Simulation summary

hexagonal Ca₃Ge₄ [P6₃/m] by HSE06 -> calculated band gap 0.70 eV
orthorhombic CsAuS [Cmcm] by HSE06 -> calculated band gap 2.72 eV
orthorhombic Mn₂(HPO₃)F₂ [Pnma] by HSE06 -> calculated band gap 5.88 eV
Ca2CuP2 [C2/m] by HSE06 -> calculated band gap 0.12 eV
orthorhombic FrHgPo [Immm] by HSE06 -> calculated band gap 0.37 eV
orthorhombic Ca₅SiO₄(AsO₄)₂ [P2₁2₁2₁] by HSE06 -> calculated band gap 5.61 eV
orthorhombic YTa₃O₉ [Pnma] by HSE06 -> calculated band gap 4.31 eV
triclinic C₂₄H₂₆Br₂Si₂ [P1̄] by HSE06 -> calculated band gap 2.92 eV